Compound  Symmetry  System  Theory  Remark  Result  experiment
ordered Ta₀.₅Nb₀.₅Co₂Al₃  I4/mmm, #139  -  OFR2  -  cell volume per atom 12.9 A^3/atom  -
Zr₅HfN₆  P4/mmm, #123  -  r2SCAN meta-GGA  -  ΔE_f -1.93 eV atom⁻¹  -
CaBaSi  Pnma, #62  -  MS-PBEl  doubtful: it includes the strain energy of another functional's geometry  ΔE_f -0.42 eV atom⁻¹  -
SnS₂  R3̄m, #166  -  PBEsol0  -  theoretical energy band gap 2.87 eV  SnS2 (CdI2 type, P-3m1): band gap = 2.21 eV (single crystal, 300 K, indirect, allowed transitions, optical absorption)
FrBr₂  C2/m, #12  -  HSE06 hybrid DFT  -  theoretical energy band gap 3.20 eV  -
IrLa₂Ca  R3m, #160  at a pressure of 4 GPa  r²SCAN+SOC  -  electronic DOS in a window of about ±0.2 eV centered on the Fermi energy 1.070 states/eV per atom; mean magnitude of the group velocity on the Fermi surface 2.880 10⁵ m/s  -
Ir4Cu3  R3  -  r2SCAN meta-GGA  -  min. optical phonon freq. at Γ (imag. as negative) 99.90 cm^-1  -
PtCa₆O₈  Fm3̄m, #225  -  r2SCAN meta-GGA  -  min. optical phonon freq. at Γ (imag. as negative) 144.8 cm^-1; average κ_L at 300 K 12.38 W m-1 K-1; average lattice thermal conductivity of the isotopically pure crystal at 300 K 12.54 W m-1 K-1  -
B5N2P2As  Cm  -  GFN1-xTB (tight binding)  -  cell volume per atom 9.6 A^3/atom  -
In₂ScYN₄  P4/mmm, #123  under biaxial strain of +1.2% in the (001) plane  r2SCAN meta-GGA  doubtful  min. optical phonon freq. at Γ (imag. as negative) -116.5 cm^-1  -
AuNb₈  I4/mmm, #139  -  DFT (PBEsol)  without LO-TO splitting  highest optical phonon frequency at Γ 235 cm^-1  -
RhLiRbCsBr₆  P3m1, #156  -  GLLB-SC  -  theoretical minimum vertical band gap 2.828 eV  -